| Formula | Case | Method | Remark | Segregation energy from a substitutional site in bulk CoSi2 (negative if bound) [eV] |
|---|---|---|---|---|
| Si substituting for Co at the Σ9 (221)[1-10] symmetric tilt grain boundary in fluorite CoSi2 | substituting on the most open Co site, one antisite atom per 1.27 nm² | r2SCAN meta-GGA | not checked against measurements | -0.22 |